We ran HSE06+D3(BJ) on the O interstitial near the amorphous HfO2/monolayer MoS2 interface (0.1 Å into the monolayer MoS2 from interface 2, bonded to 3 Hf at charge +2, bonded to 3 Hf at charge -2) (remark: one site in one model; a metastable level; includes a wider rearrangement of the stack; the defect moves or rebonds away from this site; this method missed its lab check) and found that its vertical level above valence band of monolayer MoS2 (charge +1 to 0) is 1.75 eV, its relaxation energy after the vertical transition (charge +1 to 0) is 1.65 eV and its mass-weighted displacement ΔQ between the charge states (+1/0) is 3.8 amu^½ Å.